DFT results

monoclinic ZrO2, oxygen-site selenium, charge +3, spin 1/2, on the O site with 3 Zr at a mean 2.09 Å, about C1 symmetry, nucleus: Zr with 6 O at 2.03 to 2.33 Å and 1 Se at 2.98 Å, 2.98 Å from the atom with the most spin by HSE06 hybrid DFT (remark: this charge is never the stable one) → ⁹¹Zr quadrupole coupling constant C_Q -55.6 MHz, quadrupole asymmetry parameter 0.79, site spin magnetisation (Voronoi-cell integration) 0.045 electrons, s-projected spin magnetization within the atom's PAW sphere 0.003 electrons, p-orbital spin population in the atom's PAW sphere 0.003 electrons, d-orbital spin population in the atom's PAW sphere 0.013 electrons